elementary step *MoBr₂ → *MoBr + *Br on tetragonal-phase MoSi₂(110) with mixed Mo/Si termination / optB88-vdW//rev-vdW-DF2 (remark: this method puts whole depositions too far uphill) / ΔE_rxn (species adsorbed separately) 0.54 eV
amorphous Ga2O3, Ga atom (with a share of the trapped electrons; neighbours O at 1.88, 1.90, 2.06 and 2.08 Å; nearest metal Ga at 2.41 Å; 3.46 Å from the defect) at interstitial H (charge -1; as a hydroxyl; nearest metals Ga at 2.4 Å, Ga at 2.6 Å, Ga at 2.6 Å, Ga at 2.7 Å and Ga at 2.8 Å) / r²SCAN (remark: such values missed their lab check; a learned potential made the glass; metals trap two of the electrons; includes a lasting rearrangement of the glass) / ⁷¹Ga quadrupolar coupling constant C_Q -24.9 MHz / electric field gradient asymmetry parameter 0.60